{"compound": "tetragonal Au6InSn", "space_group": "No. 139", "method": "r2SCAN", "real part ε_1 of the complex permittivity for 633 nm light": -17, "ε_2 at 633 nm": 16}
{"compound": "cubic Ni6PdO8", "space_group": "No. 225", "method": "r²SCAN+U", "modulus of rigidity (G) [GPa]": 89.9, "E [GPa]": 231, "Poisson's coefficient ν": 0.29, "D_calc [g/cc]": 6.60, "bulk modulus B [GPa]": 180, "elastic anisotropy (universal index)": 0.08}
{"compound": "triclinic Y5GaS9", "space_group": "No. 2", "method": "r²SCAN+rVV10 shifted to the HSE06 gap", "direct absorption onset at α = 1 μm⁻¹ [eV]": 3.29, "calculated absorption onset relative to the band gap [eV]": 0.47, "direct absorption onset at α = 10 μm⁻¹ [eV]": 3.75, "α_direct at λ = 589 nm [per μm]": 0.00, "ideal solar cell efficiency η (thickness L = 0.5 μm, direct absorption) [%]": 2.2}
{"compound": "rhombohedral CsRb2Mn3Cl9", "space_group": "No. 166", "method": "r²SCAN + spin-orbit coupling", "magnetic anisotropy energy density [MJ/m³]": -0.11, "magnetic anisotropy energy (MAE) [meV per magnetic atom]": -0.093}
{"compound": "tetragonal BaNi6P2", "space_group": "No. 123", "method": "r2SCAN", "occupation n_5p per Ba atom": 6.0, "centroid of the occupied Ba 5p PDOS (E_F = 0) [eV]": -13.79, "occupation n_3d per Ni atom": 8.9, "centroid of the occupied Ni 3d PDOS (E_F = 0) [eV]": -2.03, "occupation n_3p per P atom": 4.1, "centroid of the occupied P 3p PDOS (E_F = 0) [eV]": -4.22}
{"compound": "monoclinic RbCdFeBr5", "space_group": "No. 15", "method": "r²SCAN+U+rVV10", "occupation n_4p per Rb atom": 6.0, "occupied Rb 4p band centre relative to the VBM [eV]": -9.56, "occupation n_4d per Cd atom": 10, "occupied Cd 4d band centre relative to the VBM [eV]": -7.66, "occupation n_3d per Fe atom": 6.2, "occupied Fe 3d band centre relative to the VBM [eV]": -3.67}
{"compound": "MnCoPt2", "space_group": "P4/mmm", "method": "r2SCAN", "elastic tensor component C11 [GPa]": 262, "elastic tensor component C12 [GPa]": 151, "elastic tensor component C13 [GPa]": 155, "elastic tensor component C33 [GPa]": 282, "elastic tensor component C44 [GPa]": 114, "elastic tensor component C66 [GPa]": 136}
{"compound": "V6W5Ge", "space_group": "Immm", "method": "r2SCAN", "average QTAIM atomic volume of V [Å3]": 10.2, "average QTAIM atomic volume of W [Å3]": 18.7, "average QTAIM atomic volume of Ge [Å3]": 17.4}